| Compound | Space group | System | Theory | Bader charge of Hf (mean over 2 atoms 2.2 Å from the defect's centre) [e] | Bader charge of O (one atom 2.5 Å from the defect's centre) [e] | Bader charge of O (mean over 2 atoms 2.7 Å from the defect's centre) [e] | Bader charge of O (mean over 2 atoms 2.8 Å from the defect's centre) [e] | Bader charge of O (one atom 2.9 Å from the defect's centre) [e] | Bader charge of O (one atom 3.0 Å from the defect's centre) [e] |
|---|---|---|---|---|---|---|---|---|---|
| monoclinic hafnium(IV) oxide | P2_1/c | fluorine–indium defect pair (F_O–In_Hf), charge -2, on the O site with 3 Hf at 2.04 to 2.14 Å | DFT-r2SCAN | 2.56 | -1.26 | -1.35 | -1.31 | -1.26 | -1.32 |